First-principles data

formula  space group  case  experimental value  method  remark  result
B4NiSc  Pbam, no. 55  at the r2SCAN equilibrium geometry, lattice constants ordered c < a < b  -  DFT-r2SCAN  -  product ρλ of resistivity and mean free path (constant mean free path, along a) 18.3 ×10⁻¹⁶ Ω m²; product ρλ of resistivity and mean free path (constant mean free path, along b) 30.3 ×10⁻¹⁶ Ω m²; product ρλ of resistivity and mean free path (constant mean free path, along c) 10.9 ×10⁻¹⁶ Ω m²; product ρλ of resistivity and mean free path (constant mean free path, from the conductivity's mean over directions) 16.7 ×10⁻¹⁶ Ω m²
ordered Hf0.5Zr0.5O2  P-1, no. 2  As_i, alloy with an ordered atomic arrangement  -  DFT-HSE06  a lower state may be missing; the host's gap may be too narrow; this method missed its lab check  transition level above valence band (+3/+1) 3.02 eV; transition level below conduction band (+3/+1) 2.43 eV; transition level above valence band (+1/-1) 4.16 eV; transition level below conduction band (+1/-1) 1.29 eV; transition level above valence band (-1/-3) 4.42 eV; transition level below conduction band (-1/-3) 1.02 eV
NbSi2 (niobium disilicide)  P6422, no. 181  (11-21) face, outer planes as cut: NbSi/Si/NbSi2/NbSi at depths of 0.0/0.1/0.4/0.8 Å  NbSi2 (P6222): work function = 4.19 eV (298 K)  RPBE//rev-vdW-DF2  not checked against measurements  work function 4.2 eV
β-Si3N4(0001) with 6.0 OH and 6.0 NH per nm²  -  etch step (*N)2(*NH)SiF + HF(g) + HF(g) → (*N)2SiF2···*NH2 + HF(g) (HF adding across the Si-N back bond (to *NH), with a second HF as the proton's relay), 1.50 nm² cell  -  RPBE//r2SCAN+rVV10  not checked against measurements; the surface is metastable, as it has a lower form  co-adsorption energy of both molecules before reaction (negative if bound) -0.51 eV; reaction energy (from the separated reactants to the separated products) 0.81 eV; reaction energy (from the separated reactants to the adsorbed products, before desorption) 0.45 eV; desorption energy of the gaseous product 0.36 eV